DFT results

## Pb2STe in R3m
DFT-HSE06 results
volume: 32.1 Å³/atom

## W2MoVO8, (010) film, thickness: approx. 10 Å, indexing: ordered cell, substitution: Se for outermost O
DFT-PBEsol results
remark: doubtful
density of states within about 0.2 eV of the Fermi level: 0.519 states/eV per atom
largest spin moment on one atom: 0.892 μB
spin polarisation near the Fermi level: -5.06 %